First-principles data

r²SCAN+rVV10 predicts that N-terminated Ti$_{3}$AlN (111) covered by Nb (110) has a work of separation of 4.29 J/m², a work of adhesion (at most twice the metal's surface energy) of 4.29 J/m², a contact angle of 43.2 degrees and a spacing of 1.33 Å.
r²SCAN+rVV10 predicts that the Li (110)/HfTe$_{3}$ (001) interface has a work of separation of 1.33 J/m², a shortest distance across of 2.74 Å and a contact potential of -1.84 eV.
r²SCAN+rVV10 predicts that the FePt (100)/Te (10$\bar{1}$0) interface (remark: this method failed a lab check: work of separation) has a work of separation of 2.24 J/m².
r²SCAN+rVV10 gives the BiOBr (001)/Cu$_{2}$ZnSnS$_{4}$ (001) interface, coincidence cell 2 a work of separation of 0.380 J/m², a shortest distance across of 2.93 Å and an interface dipole of -0.578 eV.
r²SCAN+rVV10 gives the CdZnTe$_{2}$ (100) [zincblende (110)]/RuAl$_{2}$ (111) interface a work of separation of 1.26 J/m², a shortest distance across of 2.48 Å and an interface dipole of 0.361 eV.
r²SCAN+rVV10 gives the HfGeTe$_{4}$ (010)/Th$_{3}$N$_{4}$ (01$\bar{1}$5) interface a work of separation of 0.411 J/m², a shortest distance across of 3.31 Å and an interface dipole of 0.691 eV.
r²SCAN+rVV10 gives the Ba$_{2}$ZnN$_{2}$ (001)/hexagonal MoTe$_{2}$ (0001) interface a work of separation of 0.574 J/m², a shortest distance across of 3.61 Å and an interface dipole of -2.69 eV.
r²SCAN+rVV10 predicts that the KCl (100)/InTaO$_{4}$ (010) interface has a work of separation of 0.486 J/m², a shortest distance across of 2.59 Å and an interface dipole of -1.52 eV.
r²SCAN+rVV10 predicts that Pbcn CaNb2O6(010) on Fm-3m CaF2(110), fit 2 has a work of separation of 0.970 J/m², a shortest distance across of 2.08 Å and an interface dipole of 2.47 eV.
r²SCAN+rVV10 predicts that the WS$_{2}$ (0001)/RbSmSe$_{2}$ (0001) interface has a work of separation of 0.269 J/m², a shortest distance across of 3.33 Å and an interface dipole of 2.44 eV.
r²SCAN+rVV10 predicts that P-4m2 AlInAs2(100) [zincblende (110)] on I4/mcm BaTe2(101) has a work of separation of 0.836 J/m², a shortest distance across of 2.59 Å and an interface dipole of 0.851 eV.
r²SCAN+rVV10 predicts that the HfS$_{2}$ (0001)/CuSbS$_{2}$ (001) interface has a work of separation of 0.378 J/m², a shortest distance across of 2.40 Å and an interface dipole of 0.0940 eV.
r²SCAN+rVV10 predicts that Cmcm MgTi2O5(001) on Cmc21 Gd3GaO6(110) has a work of separation of 1.59 J/m², a shortest distance across of 1.79 Å and an interface dipole of 1.39 eV.
r²SCAN+rVV10 predicts that the ScPt$_{3}$ (110)/Co$_{2}$FeAl (110) interface has a work of separation of 4.66 J/m², a shortest distance across of 2.48 Å and a contact potential of -0.0277 eV.
r²SCAN+rVV10 gives MgO (110) covered by Cd (0001) (remark: this method failed a lab check: a work of adhesion's change between two substrates) a work of separation of 1.03 J/m², a work of adhesion (at most twice the metal's surface energy) of 0.919 J/m² and a contact angle of 0 degrees.
r²SCAN+rVV10 predicts that the ThCl$_{4}$ (101)/AlTaO$_{4}$ (001) interface has a work of separation of 0.447 J/m², a shortest distance across of 2.37 Å and an interface dipole of 0.787 eV.
r²SCAN+rVV10 gives the MgF$_{2}$ (101)/SnO$_{2}$ (101) interface, coincidence cell 2 a work of separation of 2.50 J/m², a shortest distance across of 1.99 Å and an interface dipole of -0.976 eV.
r²SCAN+rVV10 predicts that the Na (100)/AgInO$_{2}$ (01$\bar{1}$2) interface (remark: this method failed a lab check: work of separation) has a work of separation of 1.17 J/m².
r²SCAN+rVV10 gives P4mm BaTiO3(210) on C2/c VS4(11-1) a work of separation of 0.541 J/m² and a shortest distance across of 1.71 Å.
r²SCAN+rVV10 gives the hexagonal NbN (10$\bar{1}$0)/RuAl (100) interface, coincidence cell 2 a work of separation of 4.78 J/m², a shortest distance across of 2.15 Å and a contact potential of 1.18 eV.
r²SCAN+rVV10 gives I4/mmm In(001) on Fd-3m LaRh2(100), fit 2 a work of separation of 2.74 J/m², a shortest distance across of 2.66 Å and a contact potential of 0.142 eV.
r²SCAN+rVV10 predicts that the Sn (100)/Bi$_{2}$O$_{2}$Se (101) interface (remark: this method failed a lab check: work of separation) has a work of separation of 0.567 J/m².
r²SCAN+rVV10 gives the SiO$_{2}$ (101) (P4$_{3}$2$_{1}$2)/Si (100) interface a work of separation of 2.01 J/m², a shortest distance across of 1.68 Å and an interface dipole of 0.615 eV.
r²SCAN+rVV10 predicts that P4/mmm TaRu(101) on Im-3m W(110) has a work of separation of 6.07 J/m², a shortest distance across of 2.73 Å and a contact potential of -0.377 eV.